DFT results

With r²SCAN, we obtain for In7Ir3 in No. 229 a mean atoms-in-molecules (AIM) basin volume for Ir of 23.5 Å^3 and a mean atoms-in-molecules (AIM) basin volume for In of 20.1 Å^3.
Calculations on Cd2CuF9K3 in No. 12 with HSE yield a computed band-gap energy of 4.09 eV.